Computed values

According to GFN1-xTB (tight binding), WSnPt₂S₈ (C2/m, No. 12) (remark: without LO-TO splitting) has a top zone-centre optical mode of 350 cm-1.

At the r2SCAN level, Ga₅NPAs₃ (Imm2, No. 44) shows a cell volume per atom of 19.6 Å^3/atom.

According to PET-OMat-S (machine-learned potential), Cs2RbNbOF5 (I4mm) has a cell volume per atom of 22.1 Å^3/atom.

According to HSE06, Hg₃BiI₃ (Pm, No. 6) (remark: doubtful: it includes the strain energy of another functional's geometry) has a formation energy per atom of -0.31 eV per atom.

According to r2SCAN, Ti4InAs3 (P63/mmc) (+1% biaxial strain in the (11-20) plane) has a density of states N(E) averaged over approximately EF ± 0.4 eV of 0.650 states/eV per atom, a strain energy per atom of 1.784 meV atom⁻¹ and a mean in-plane normal stress in the tension-positive convention of 1.776 GPa.

According to PBEsol+SOC, Hf₂FeN (P6₃/mmc, No. 194) (at the lattice parameters of Hf₂GaN) has a magnetization M of 0.28 Bohr magnetons per atom.

According to r2SCAN, Cr₂Ni₃Ir₃ (Fmmm, No. 69) has a crystal density of 14.19 g/cm3, an avg. NN distance rNN of 2.594 Å, an a-axis length of 7.237 Å, a b-axis length of 7.434 Å, a c-axis lattice parameter of 7.454 Å and an average distance from the Ni site to its 12 nearest neighbors of 2.608 Å.

According to LDA, Cs₂LiNF₆ (Fm-3m, No. 225) has an average electron effective mass of 1.72 mₑ.

According to HSE03, MgPb₃S₃Se (Pmmm, No. 47) has a calculated Eg of 0.22 eV.

According to PBEsol, WP (I41md) has a B0 of 262 GPa.

At the PET-MAD-S 1.6 (machine-learned potential) level, Cu₄In₃Bi (C2/m, No. 12) shows a formation energy per atom of 0.04 eV per atom.

At the HSE06 level, Pd₃Cu₂In₂ (R-3m, No. 166) (under biaxial strain of +1% in the (0001) plane, other dimensions fixed) shows a density of states N(E) averaged over approximately EF ± 0.2 eV of 0.293 states/eV per atom, a strain energy per atom of 2.644 meV atom⁻¹ and a mean in-plane normal stress in the tension-positive convention of 2.606 GPa.

At the PET-OMat-S (machine-learned potential) level, Cs₄Hg₂AsSb (Amm2, No. 38) shows a cell volume per atom of 46.7 Å^3/atom.

According to MACE-MPA-0 (machine-learned potential), PbGe₃S₂Te₂ (R-3m, No. 166) (remark: without LO-TO splitting) has a top zone-centre optical mode of 207 cm-1.

At the HSE06+D3(BJ) level, Li₂HfBr₆ (P-31m, No. 162) (remark: doubtful) shows an average electron effective mass of 2.10 mₑ.

At the RS-DDH level, InAl₃P₄ (Amm2, No. 38) (at the lattice parameters of GaAl₃P₄) shows a calculated Eg (direct) of 2.051 eV.